[harmonic transition-state theory on optB88-vdW//rev-vdW-DF2] surface reaction TiHF_ads → TiF_ads + H_ads on TiN(100), N/Ti termination (remark: the same calculation in rev-vdW-DF2 missed its lab check on barriers): log10(kf/s⁻¹) at 200 °C = -4.7, log10(kf/s⁻¹) at 300 °C = -1.6, log10(kf/s⁻¹) at 400 °C = 0.6, lg(k_rev/s⁻¹) at 300 °C, site-normalised, unit coverages = 8.9
[binary-encounter-Bethe (BEB) theory on Hartree-Fock orbitals with an ωB97M-V threshold] gaseous InMe3(NHMe2), name: (dimethylamine)trimethylindium (remark: not checked against measurements): electron-impact ionisation rate coefficient for Maxwellian electrons at kT = 2 eV = 8.1e-16 m³/s, electron-impact ionisation rate coefficient for Maxwellian electrons at kT = 3 eV = 5.3e-15 m³/s, electron-impact ionisation rate coefficient for Maxwellian electrons at kT = 5 eV = 3.1e-14 m³/s, electron-impact ionisation rate coefficient for Maxwellian electrons at kT = 10 eV = 1.5e-13 m³/s
[LDA] Ti-doped monoclinic Hf₀.₅Zr₀.₅O₂ (P21/c) with 6.25% of cation sites substituted, polar-phase (001) in-plane lattice, ε∥ = +3%, this phase in its lowest-energy epitaxial orientation, single quasirandom Hf₁₅Zr₁₅Ti₂O₆₄ supercell (remark: not checked against measurements): energy relative to the polar orthorhombic Pca2_1 film = -110.1 meV per formula unit
[r2SCAN + Boltzmann transport with a constant mean free path] NbNiB in Cmcm, r2SCAN structure, axes c < a < b (remark: this method missed its lab check; the mean Hall coefficient's sign depends on the scattering that is assumed; the bands' parts of the mean Hall coefficient nearly cancel, so unequal scattering could change even its sign; so anisotropic that a polycrystal's value can lie far from the mean): ordinary Hall coefficient for B ∥ a and ωcτ ≪ 1 at 295 K (RH < 0 for electrons) = -1.19 ×10⁻¹⁰ m³/C, ordinary Hall coefficient for B ∥ b and ωcτ ≪ 1 at 295 K (RH < 0 for electrons) = 3.35 ×10⁻¹⁰ m³/C, initial slope dρ_H/dB of the ordinary Hall resistivity at 295 K for B ∥ c (negative if electron-like) = -2.00 ×10⁻¹⁰ m³/C, ordinary ⟨RH⟩ (295 K, B → 0, orientation average) = 0.052 ×10⁻¹⁰ m³/C